Relaxed structures from a DFT study of Si on C's site at the 90° Shockley partial in C (Fd-3m)

They can include metastable forms and reference structures, such as a clean host or a free molecule. Learned potentials proposed many of the starting structures, and made any amorphous part.

The defect in the dipole's cell (C575Si, charge +2), relaxed in r2SCAN:
576
Lattice="12.3639 -12.4029 0.0097 13.8274 12.4029 -0.0127 0 0 10.0687" pbc="T T T"
C 12.929 -10.568 0.014
C 14.341 -10.039 0.017
C 9.912 -8.52 0.007
C 14.278 -8.491 0.012
C 11.363 -7.993 0.01
C 15.702 -7.962 0.009
C 11.34 -6.435 0.008
C 15.688 -6.434 0.007
C 12.798 -5.925 0.008
C 12.819 -4.376 0.007
C 17.145 -4.41 0.006
C 14.283 -3.874 0.006
C 18.592 -3.927 0.017
C 5.402 -3.844 0.003
C 9.898 -3.839 0.005
C 18.627 -2.398 0.026
C 9.962 -2.284 0.007
C 14.353 -2.327 0.003
C 2.365 -1.816 0.015
C 11.477 -1.79 0.007
C 2.198 -0.246 0.032
C 11.631 -0.242 0.016
C 0.712 0.261 0.015
C 4.983 0.317 0.047
C 13.114 0.258 0.003
C 13.255 1.807 0.004
C 4.836 1.893 0.007
C 9.001 1.929 0.018
C 19.202 2.218 0.021
C 14.74 2.311 0.001
C 10.433 2.375 0.007
C 19.253 3.823 0.015
C 10.489 3.902 0.005
C 14.817 3.861 0.002
C 11.935 4.393 0.003
C 16.299 4.364 0.002
C 20.745 4.399 -0.007
C 7.639 5.947 -0.002
C 11.958 5.927 0.002
C 16.319 5.924 0.001
C 9.082 6.435 0.011
C 13.403 6.437 0.001
C 17.788 6.445 0.003
C 9.076 7.945 0.023
C 13.386 7.982 -0.002
C 17.769 8.013 -0.003
C 10.504 8.46 -0.003
C 14.825 8.503 -0.002
C 14.76 10.053 -0.003
C 20.073 -1.938 0.112
C 8.778 0.447 0.174
C 20.391 -0.457 0.404
C 7.275 0.458 0.844
C 21.907 -0.444 1.083
C 6.948 1.945 1.14
C 7.663 -3.81 1.234
C 7.676 -2.23 1.203
C 9.264 -1.739 1.25
C 18.07 -0.343 1.232
C 15.29 0.239 1.24
C 24.745 0.236 1.247
C 8.33 2.474 1.249
C 5.484 4.458 1.231
C 10.759 -10.594 1.269
C 12.182 -10.056 1.273
C 12.107 -8.504 1.27
C 16.426 -8.469 1.261
C 9.154 -7.994 1.269
C 13.544 -7.983 1.27
C 9.141 -6.428 1.264
C 13.524 -6.437 1.267
C 17.842 -6.438 1.255
C 19.286 -5.956 1.265
C 6.174 -5.926 1.27
C 10.607 -5.915 1.268
C 14.969 -5.927 1.266
C 19.291 -4.456 1.276
C 10.622 -4.357 1.266
C 14.99 -4.39 1.264
C 6.169 -4.34 1.259
C 20.722 -3.969 1.312
C 12.103 -3.858 1.267
C 16.439 -3.897 1.264
C 20.717 -2.471 1.35
C 16.497 -2.361 1.26
C 3.132 -2.319 1.275
C 12.173 -2.309 1.267
C 17.941 -1.891 1.268
C 22.117 -1.943 1.26
C 4.593 -1.76 1.282
C 13.66 -1.809 1.263
C 13.798 -0.261 1.255
C 4.437 -0.198 1.343
C 9.518 -0.188 1.312
C 2.895 0.291 1.305
C 10.974 0.281 1.284
C 19.741 1.626 1.34
C 11.104 1.833 1.269
C 15.443 1.786 1.254
C 2.716 1.856 1.269
Si 21.476 2.174 1.263
C 12.566 2.327 1.266
C 16.963 2.277 1.257
C 4.105 2.403 1.26
C 17.025 3.838 1.26
C 12.639 3.873 1.262
C 8.349 3.96 1.258
C 21.48 3.969 1.257
C 18.52 4.344 1.274
C 9.788 4.424 1.263
C 14.103 4.377 1.261
C 9.802 5.936 1.267
C 14.128 5.926 1.26
C 18.53 5.931 1.264
C 11.239 6.438 1.262
C 15.587 6.44 1.26
C 11.226 7.966 1.261
C 15.568 7.996 1.258
C 12.653 8.488 1.257
C 17.023 8.528 1.258
C 12.595 10.029 1.251
C 14.008 10.563 1.254
C 13.857 12.136 1.253
C 19.494 0.122 1.461
C 7.373 -0.157 2.317
C 6.209 2.47 2.436
C 12.932 -10.568 2.533
C 14.343 -10.037 2.534
C 9.91 -8.522 2.531
C 14.278 -8.492 2.528
C 11.362 -7.994 2.528
C 15.702 -7.969 2.525
C 6.909 -6.439 2.541
C 11.34 -6.436 2.526
C 15.686 -6.441 2.523
C 8.392 -5.914 2.524
C 12.798 -5.926 2.526
C 17.123 -5.939 2.518
C 12.819 -4.377 2.524
C 17.135 -4.428 2.523
C 8.397 -4.333 2.512
C 18.574 -3.964 2.527
C 14.282 -3.875 2.523
C 5.433 -3.814 2.525
C 9.892 -3.833 2.526
C 18.59 -2.48 2.537
C 22.827 -2.406 2.527
C 9.945 -2.275 2.53
C 14.351 -2.329 2.52
C 5.393 -2.217 2.515
C 2.357 -1.818 2.529
C 11.471 -1.786 2.532
C 15.812 -1.837 2.517
C 7.022 -1.697 2.451
C 15.937 -0.285 2.504
C 24.052 -0.306 2.488
C 2.192 -0.245 2.537
C 11.625 -0.241 2.546
C 17.389 0.181 2.479
C 22.535 0.177 2.481
C 0.716 0.261 2.523
C 13.118 0.259 2.531
C 13.257 1.808 2.523
C 4.811 1.942 2.526
C 8.969 1.879 2.517
C 14.744 2.31 2.519
C 23.838 2.315 2.539
C 10.418 2.352 2.525
C 19.248 3.819 2.55
C 10.481 3.892 2.521
C 14.818 3.861 2.519
C 6.204 3.967 2.473
C 11.932 4.386 2.521
C 16.301 4.365 2.52
C 20.745 4.391 2.536
C 7.635 4.454 2.509
C 11.956 5.924 2.52
C 16.322 5.928 2.518
C 7.64 5.954 2.52
C 9.084 6.436 2.53
C 13.402 6.435 2.519
C 17.795 6.452 2.521
C 9.079 7.942 2.544
C 13.385 7.98 2.516
C 17.779 8.03 2.515
C 10.502 8.466 2.524
C 14.823 8.501 2.516
C 14.756 10.051 2.513
C 11.858 10.538 2.509
C 19.973 -1.949 2.646
C 8.825 0.318 2.554
C 17.629 1.741 2.551
C 22.444 1.712 2.642
C 19.188 2.221 2.595
C 5.032 0.446 2.698
C 19.638 -0.467 2.942
C 6.523 0.453 3.377
C 18.137 -0.453 3.614
C 21.95 -0.335 3.748
C 6.853 1.933 3.671
C 10.773 -10.586 3.795
C 12.191 -10.055 3.797
C 12.109 -8.503 3.789
C 16.425 -8.463 3.788
C 9.16 -8.007 3.789
C 13.545 -7.983 3.787
C 9.137 -6.437 3.782
C 13.524 -6.438 3.785
C 17.844 -6.438 3.774
C 19.286 -5.95 3.787
C 6.174 -5.925 3.792
C 10.606 -5.921 3.784
C 14.968 -5.929 3.783
C 10.621 -4.361 3.782
C 14.988 -4.395 3.782
C 19.291 -4.448 3.796
C 6.168 -4.342 3.783
C 20.726 -3.96 3.818
C 12.104 -3.861 3.783
C 16.433 -3.905 3.781
C 7.658 -3.811 3.771
C 16.487 -2.379 3.779
C 3.123 -2.328 3.781
C 12.176 -2.312 3.784
C 7.668 -2.226 3.752
C 17.919 -1.935 3.769
C 22.092 -1.903 3.783
C 4.562 -1.761 3.779
C 13.662 -1.809 3.781
C 9.226 -1.74 3.809
C 13.801 -0.26 3.783
C 4.289 -0.19 3.84
C 15.283 0.24 3.771
C 24.748 0.242 3.759
C 2.845 0.285 3.808
C 10.925 0.287 3.818
C 11.095 1.833 3.788
C 15.434 1.79 3.783
C 2.712 1.86 3.787
C 12.564 2.325 3.782
C 16.941 2.285 3.786
C 21.6 2.284 3.832
C 4.105 2.418 3.786
C 8.294 2.394 3.759
C 17.02 3.844 3.782
C 8.332 3.923 3.767
C 12.638 3.872 3.779
C 21.527 3.856 3.786
C 18.518 4.35 3.793
C 9.778 4.406 3.779
C 14.103 4.376 3.778
C 5.487 4.455 3.752
C 9.796 5.927 3.784
C 14.128 5.925 3.777
C 18.529 5.932 3.783
C 11.238 6.431 3.778
C 15.587 6.438 3.777
C 11.226 7.959 3.776
C 15.567 7.993 3.773
C 12.653 8.487 3.774
C 17.019 8.523 3.774
C 12.595 10.033 3.769
C 14.011 10.564 3.771
C 13.865 12.136 3.762
C 20.715 -2.456 3.852
C 9.373 -0.193 3.858
C 20.121 1.717 3.863
C 20.495 0.171 3.984
C 6.43 -0.176 4.831
C 9.912 -8.521 5.048
C 14.28 -8.49 5.047
C 11.364 -7.993 5.047
C 15.704 -7.961 5.043
C 6.918 -6.456 5.047
C 11.339 -6.437 5.043
C 15.689 -6.433 5.042
C 8.393 -5.924 5.039
C 12.798 -5.925 5.044
C 17.13 -5.929 5.036
C 12.819 -4.376 5.042
C 17.146 -4.409 5.041
C 8.401 -4.345 5.028
C 14.284 -3.874 5.041
C 5.402 -3.843 5.04
C 9.897 -3.842 5.04
C 22.826 -2.425 5.035
C 5.344 -2.288 5.029
C 9.961 -2.285 5.042
C 14.354 -2.327 5.039
C 11.477 -1.791 5.042
C 15.824 -1.835 5.033
C 6.8 -1.723 4.963
C 15.992 -0.29 5.002
C 24.09 -0.288 5.014
C 17.545 0.191 4.963
C 22.641 0.185 4.987
C 13.114 0.258 5.039
C 17.689 1.739 5.013
C 13.254 1.807 5.041
C 4.837 1.894 5.041
C 14.739 2.311 5.038
C 23.816 2.328 5.045
C 10.432 2.375 5.041
C 6.211 2.45 4.968
C 19.265 3.815 5.049
C 10.489 3.902 5.039
C 14.817 3.861 5.038
C 6.2 3.956 5.001
C 7.634 4.444 5.024
C 11.935 4.393 5.038
C 16.3 4.364 5.039
C 20.755 4.354 5.041
C 7.639 5.947 5.032
C 11.958 5.927 5.037
C 16.319 5.924 5.037
C 9.082 6.435 5.045
C 13.403 6.438 5.035
C 17.788 6.444 5.039
C 13.386 7.982 5.033
C 17.769 8.013 5.033
C 10.504 8.459 5.032
C 14.825 8.503 5.033
C 14.76 10.053 5.032
C 11.858 10.539 5.024
C 12.934 -10.566 5.053
C 14.345 -10.038 5.054
C 18.593 -3.926 5.052
C 18.629 -2.398 5.061
C 20.073 -1.937 5.149
C 2.365 -1.816 5.05
C 2.199 -0.246 5.067
C 11.63 -0.242 5.051
C 0.714 0.262 5.052
C 4.984 0.317 5.081
C 22.365 1.764 5.065
C 9.001 1.929 5.052
C 19.253 2.226 5.07
C 9.076 7.945 5.058
C 8.778 0.447 5.208
C 20.402 -0.458 5.442
C 7.276 0.458 5.878
C 21.898 -0.452 6.123
C 7.676 -2.23 6.237
C 6.949 1.945 6.174
C 10.754 -10.585 6.304
C 12.183 -10.053 6.307
C 12.109 -8.502 6.304
C 16.427 -8.468 6.296
C 9.148 -8.025 6.304
C 13.547 -7.982 6.304
C 9.129 -6.446 6.299
C 13.525 -6.437 6.301
C 17.842 -6.438 6.289
C 19.286 -5.956 6.3
C 6.179 -5.935 6.304
C 10.602 -5.926 6.302
C 14.971 -5.925 6.3
C 19.291 -4.457 6.31
C 10.618 -4.363 6.301
C 14.992 -4.388 6.299
C 6.17 -4.343 6.293
C 20.722 -3.97 6.347
C 12.102 -3.861 6.302
C 16.443 -3.894 6.298
C 7.663 -3.812 6.269
C 16.503 -2.355 6.295
C 3.133 -2.319 6.309
C 12.172 -2.311 6.302
C 17.953 -1.882 6.303
C 22.117 -1.949 6.294
C 4.593 -1.759 6.317
C 13.66 -1.809 6.297
C 9.264 -1.74 6.284
C 13.798 -0.261 6.29
C 18.096 -0.32 6.265
C 9.518 -0.188 6.346
C 15.293 0.239 6.274
C 24.745 0.242 6.282
C 2.897 0.292 6.339
C 10.974 0.281 6.318
C 11.103 1.833 6.303
C 15.446 1.785 6.288
C 2.72 1.857 6.303
C 21.539 2.219 6.304
C 12.565 2.327 6.3
C 16.974 2.275 6.29
C 4.107 2.403 6.294
C 8.33 2.474 6.283
C 17.031 3.837 6.294
C 21.493 3.822 6.295
C 12.638 3.873 6.297
C 8.349 3.96 6.292
C 18.527 4.339 6.308
C 9.787 4.424 6.297
C 14.103 4.377 6.296
C 5.484 4.459 6.266
C 9.802 5.936 6.302
C 14.128 5.926 6.294
C 18.533 5.926 6.298
C 11.24 6.437 6.296
C 15.587 6.44 6.294
C 11.226 7.964 6.295
C 15.568 7.996 6.292
C 12.652 8.489 6.291
C 17.023 8.528 6.293
C 12.592 10.033 6.285
C 14.007 10.564 6.288
C 13.858 12.138 6.287
C 20.717 -2.474 6.384
C 4.438 -0.197 6.377
C 19.899 1.696 6.368
C 19.55 0.155 6.501
C 7.373 -0.157 7.351
C 8.396 -4.336 7.545
C 5.393 -2.216 7.548
C 7.022 -1.697 7.485
C 15.944 -0.283 7.535
C 24.042 -0.295 7.512
C 17.401 0.186 7.507
C 22.491 0.192 7.47
C 22.334 1.761 7.516
C 23.806 2.319 7.54
C 6.21 2.47 7.47
C 6.204 3.967 7.507
C 7.635 4.454 7.544
C 13.385 7.98 7.549
C 17.78 8.029 7.548
C 14.823 8.501 7.549
C 14.756 10.051 7.546
C 11.854 10.542 7.54
C 12.937 -10.566 7.562
C 14.346 -10.036 7.566
C 9.908 -8.525 7.559
C 14.28 -8.491 7.562
C 11.363 -7.995 7.561
C 15.704 -7.968 7.559
C 6.917 -6.457 7.56
C 11.339 -6.439 7.559
C 15.687 -6.44 7.557
C 8.391 -5.921 7.554
C 12.798 -5.927 7.56
C 17.124 -5.939 7.552
C 12.819 -4.378 7.558
C 17.137 -4.427 7.557
C 18.576 -3.963 7.561
C 14.283 -3.874 7.557
C 5.433 -3.813 7.556
C 9.891 -3.835 7.559
C 18.593 -2.478 7.57
C 22.826 -2.41 7.558
C 9.945 -2.275 7.564
C 14.353 -2.329 7.554
C 2.357 -1.818 7.562
C 11.47 -1.787 7.566
C 15.816 -1.835 7.551
C 2.194 -0.245 7.571
C 11.624 -0.241 7.58
C 0.719 0.262 7.555
C 8.824 0.318 7.588
C 13.118 0.259 7.564
C 17.652 1.738 7.569
C 13.257 1.808 7.556
C 4.812 1.943 7.56
C 8.969 1.879 7.551
C 19.246 2.231 7.614
C 14.743 2.31 7.551
C 10.417 2.352 7.559
C 19.261 3.815 7.585
C 10.48 3.892 7.556
C 14.819 3.861 7.551
C 11.931 4.386 7.555
C 16.303 4.364 7.552
C 20.755 4.351 7.558
C 11.955 5.923 7.554
C 16.322 5.928 7.551
C 7.64 5.953 7.554
C 9.084 6.435 7.565
C 13.402 6.435 7.552
C 17.795 6.451 7.553
C 9.079 7.941 7.578
C 10.503 8.463 7.557
C 19.975 -1.949 7.679
C 5.032 0.446 7.732
C 19.647 -0.462 7.974
C 6.523 0.453 8.411
C 18.139 -0.45 8.645
C 6.853 1.933 8.706
C 10.773 -10.587 8.805
C 12.19 -10.055 8.813
C 12.109 -8.503 8.819
C 16.425 -8.463 8.822
C 9.16 -8.007 8.818
C 13.545 -7.983 8.82
C 9.137 -6.437 8.814
C 13.524 -6.438 8.818
C 17.844 -6.438 8.809
C 19.286 -5.95 8.822
C 6.174 -5.924 8.814
C 10.606 -5.921 8.817
C 14.968 -5.929 8.817
C 10.621 -4.361 8.816
C 14.988 -4.395 8.816
C 19.291 -4.448 8.83
C 6.168 -4.341 8.809
C 12.104 -3.86 8.817
C 16.434 -3.905 8.814
C 7.658 -3.81 8.802
C 16.488 -2.378 8.812
C 3.123 -2.328 8.815
C 12.176 -2.312 8.818
C 7.668 -2.226 8.785
C 17.921 -1.933 8.801
C 22.091 -1.905 8.807
C 4.562 -1.761 8.813
C 13.662 -1.809 8.814
C 9.226 -1.74 8.843
C 13.801 -0.26 8.815
C 21.947 -0.339 8.759
C 15.283 0.24 8.801
C 24.749 0.24 8.783
C 2.845 0.285 8.842
C 11.095 1.833 8.822
C 15.435 1.79 8.809
C 2.712 1.86 8.82
C 12.564 2.325 8.815
C 16.944 2.284 8.806
C 21.6 2.283 8.786
C 4.105 2.418 8.821
C 8.294 2.394 8.794
C 17.021 3.844 8.812
C 8.332 3.923 8.802
C 12.638 3.872 8.813
C 21.527 3.857 8.81
C 9.778 4.406 8.813
C 14.103 4.376 8.811
C 18.518 4.351 8.825
C 5.487 4.455 8.787
C 9.796 5.927 8.818
C 14.128 5.925 8.81
C 18.529 5.933 8.813
C 11.238 6.431 8.813
C 15.587 6.438 8.81
C 11.226 7.958 8.81
C 15.567 7.993 8.807
C 12.653 8.487 8.807
C 17.019 8.523 8.807
C 12.596 10.031 8.8
C 14.011 10.563 8.802
C 13.866 12.136 8.79
C 20.726 -3.961 8.852
C 20.715 -2.457 8.884
C 4.29 -0.19 8.874
C 9.373 -0.193 8.892
C 10.925 0.287 8.852
C 20.121 1.719 8.883
C 20.495 0.171 9.02
C 6.43 -0.176 9.865
C 22.468 1.7 9.945
C 6.8 -1.723 9.997
C 15.988 -0.291 10.034
C 24.101 -0.305 10.037
C 17.533 0.186 9.995
C 22.666 0.158 9.978
C 17.669 1.74 10.032
C 23.846 2.319 10.045
C 6.211 2.45 10.002
C 6.2 3.956 10.036
C 6.909 -6.435 10.065
C 8.394 -5.917 10.069
C 17.129 -5.93 10.07
C 8.402 -4.342 10.06
C 22.827 -2.423 10.066
C 5.344 -2.288 10.062
C 15.822 -1.837 10.066
C 7.634 4.444 10.058
C 11.863 10.533 10.055
